Simulation summary

Crystal & Symmetry & Case & Theory & Remark & Result \\
\hline
ordered Ge$_{0.5}$Si$_{0.5}$O$_{2}$ & Cmmm, No. 65 & under uniaxial strain of -2.4% in the [100] direction & GW (G0W0 from PBE) & - & theoretical electronic band gap 5.22 eV \\
CoNi$_{3}$Si$_{2}$ & Pmc2$_{1}$, No. 26 & - & DFT-r2SCAN & - & mean density of states in a window of roughly ±0.4 eV centred on E$_{F}$ 0.490 states/eV per atom \\
Hf$_{2}$As$_{2}$S & P$\bar{3}$m1, No. 164 & - & PET-OMAD-S+D3(BJ) (machine-learned potential) & doubtful: it relaxed to a cell whose proportions differ from the given one's by over 8% & C$_{11}$ 153.7 GPa; C$_{12}$ 24.77 GPa; C$_{13}$ 9.46 GPa; C$_{33}$ 77.52 GPa; C$_{44}$ -39.91 GPa \\
PtAu3Bi2Sn2 & P3m1 & at 1 GPa & SevenNet-l3i5 (machine-learned potential) & - & cell volume per atom 24.2 Å³/atom \\